Simulation summary

HSE06 gives the Sc_Al defect in Al₇BN₈ in Cm (atomically ordered alloy, substitution at the 4b Wyckoff site, 4 neighbouring N atoms, average site–N distance 1.90 Å) (remark: this charge state isn't settled) a nearest-neighbour Sc–N distance, charge state +3 of 1.98 Å and a magnitude of the Sc displacement from its lattice site for defect charge +3 of 0.95 Å.